DFT results

At the r²SCAN with semicore states level, a Ga atom (bonded to 4 O at 1.79 to 1.97 Å) in amorphous phase of InGaZnO4 (270 K/ps quench) (sample 7, generated by quenching, no defect introduced) (remark: such values missed their lab check; a learned potential made the glass; the sign means little, as η is near 1) shows a ⁷¹Ga quadrupolar coupling constant C_Q of -32.3 MHz.